Calculations on amorphous Si65Ba35 oxynitride with 55% N with r²SCAN+rVV10 (remark: a learned potential made the glass) yield a minimum thermal conductivity at 300 K (Cahill-Pohl model) of 0.91 W/(m·K), a high-temperature minimum thermal conductivity (Cahill model) of 1.0 W/(m·K), a longitudinal sound velocity of 5.33 km/s and a transverse speed of sound of 2.96 km/s. With r²SCAN+rVV10, we obtain for Si26.4Al9.3O59.1N5.1 glass (remark: a learned potential made the glass) a minimum thermal conductivity at 300 K (Cahill-Pohl model) of 1.1 W/(m·K), a high-temperature minimum thermal conductivity (Cahill model) of 1.3 W/(m·K), a longitudinal sound velocity of 6.01 km/s and a transverse speed of sound of 3.63 km/s. With r²SCAN+rVV10, we obtain for amorphous Zr61Al39 oxynitride with 44% N (remark: a learned potential made the glass) a minimum thermal conductivity at 300 K (Cahill-Pohl model) of 1.2 W/(m·K), a high-temperature minimum thermal conductivity (Cahill model) of 1.4 W/(m·K), a longitudinal sound velocity of 6.59 km/s and a transverse speed of sound of 3.40 km/s. With r²SCAN+rVV10, we obtain for amorphous Sb5S73Te22 (remark: a learned potential made the glass; its conductivities tend to be high) a minimum thermal conductivity at 300 K (Cahill-Pohl model) of 0.29 W/(m·K), a high-temperature minimum thermal conductivity (Cahill model) of 0.29 W/(m·K), a longitudinal sound velocity of 2.41 km/s and a transverse speed of sound of 1.27 km/s. With r²SCAN+rVV10, we obtain for amorphous Ge46Ga12As11Se31 (remark: a learned potential made the glass; its conductivities tend to be high) a minimum thermal conductivity at 300 K (Cahill-Pohl model) of 0.48 W/(m·K), a high-temperature minimum thermal conductivity (Cahill model) of 0.49 W/(m·K), a longitudinal sound velocity of 3.51 km/s and a transverse speed of sound of 2.00 km/s. With r²SCAN+rVV10, we obtain for Al-Sr-O glass (cation ratio Al:Sr = 57:43) (remark: a learned potential made the glass) a minimum thermal conductivity at 300 K (Cahill-Pohl model) of 0.94 W/(m·K), a high-temperature minimum thermal conductivity (Cahill model) of 1.1 W/(m·K), a longitudinal sound velocity of 5.50 km/s and a transverse speed of sound of 2.96 km/s. Calculations on Si30.6Zr5.8O45.2N18.4 glass with r²SCAN+rVV10 (remark: a learned potential made the glass) yield a minimum thermal conductivity at 300 K (Cahill-Pohl model) of 1.2 W/(m·K), a high-temperature minimum thermal conductivity (Cahill model) of 1.4 W/(m·K), a longitudinal sound velocity of 6.59 km/s and a transverse speed of sound of 3.78 km/s. Calculations on amorphous Si54K30Na16 oxide with r²SCAN+rVV10 (remark: a learned potential made the glass; the cells have voids) yield a minimum thermal conductivity at 300 K (Cahill-Pohl model) of 0.80 W/(m·K), a high-temperature minimum thermal conductivity (Cahill model) of 0.87 W/(m·K), a longitudinal sound velocity of 4.60 km/s and a transverse speed of sound of 2.61 km/s. With r²SCAN+rVV10, we obtain for SiN0.316 glass (2.463 g/cc) (remark: a learned potential made the glass) a minimum thermal conductivity at 300 K (Cahill-Pohl model) of 1.2 W/(m·K), a high-temperature minimum thermal conductivity (Cahill model) of 1.5 W/(m·K), a longitudinal sound velocity of 8.33 km/s and a transverse speed of sound of 4.87 km/s. With r²SCAN+rVV10, we obtain for In-Ga-Ge-O glass (cation ratio In:Ga:Ge = 59:30:11) (remark: a learned potential made the glass) a minimum thermal conductivity at 300 K (Cahill-Pohl model) of 0.93 W/(m·K), a high-temperature minimum thermal conductivity (Cahill model) of 1.0 W/(m·K), a longitudinal sound velocity of 5.05 km/s and a transverse speed of sound of 2.60 km/s. Calculations on tin-germanium-tellurium glass (8 at.% Sn, 28 at.% Ge and 64 at.% Te) with r²SCAN+rVV10 (remark: a learned potential made the glass; its conductivities tend to be high) yield a minimum thermal conductivity at 300 K (Cahill-Pohl model) of 0.26 W/(m·K), a high-temperature minimum thermal conductivity (Cahill model) of 0.27 W/(m·K), a longitudinal sound velocity of 2.38 km/s and a transverse speed of sound of 1.28 km/s. Calculations on Zn-Al-Ga-Mg-O glass (cation ratio Zn:Al:Ga:Mg = 51:35:7:7) with r²SCAN+rVV10 (remark: a learned potential made the glass) yield a minimum thermal conductivity at 300 K (Cahill-Pohl model) of 1.1 W/(m·K), a high-temperature minimum thermal conductivity (Cahill model) of 1.3 W/(m·K), a longitudinal sound velocity of 5.97 km/s and a transverse speed of sound of 3.05 km/s. Calculations on tin-germanium-tellurium-selenium glass (15 at.% Sn, 35 at.% Ge, 35 at.% Te and 15 at.% Se) with r²SCAN+rVV10 (remark: a learned potential made the glass; its conductivities tend to be high) yield a minimum thermal conductivity at 300 K (Cahill-Pohl model) of 0.32 W/(m·K), a high-temperature minimum thermal conductivity (Cahill model) of 0.32 W/(m·K), a longitudinal sound velocity of 2.65 km/s and a transverse speed of sound of 1.47 km/s. With r²SCAN+rVV10, we obtain for Ta-Ga-Nb-O glass (cation ratio Ta:Ga:Nb = 52:35:13) (remark: a learned potential made the glass) a minimum thermal conductivity at 300 K (Cahill-Pohl model) of 0.77 W/(m·K), a high-temperature minimum thermal conductivity (Cahill model) of 0.83 W/(m·K), a longitudinal sound velocity of 4.13 km/s and a transverse speed of sound of 2.24 km/s. With r²SCAN+rVV10, we obtain for amorphous In14Ga8Te73Se5 (remark: a learned potential made the glass; its conductivities tend to be high) a minimum thermal conductivity at 300 K (Cahill-Pohl model) of 0.25 W/(m·K), a high-temperature minimum thermal conductivity (Cahill model) of 0.26 W/(m·K), a longitudinal sound velocity of 2.36 km/s and a transverse speed of sound of 1.29 km/s. With r²SCAN+rVV10, we obtain for amorphous Al53Y47 oxynitride with 39% N (remark: a learned potential made the glass) a minimum thermal conductivity at 300 K (Cahill-Pohl model) of 1.1 W/(m·K), a high-temperature minimum thermal conductivity (Cahill model) of 1.4 W/(m·K), a longitudinal sound velocity of 6.50 km/s and a transverse speed of sound of 3.52 km/s.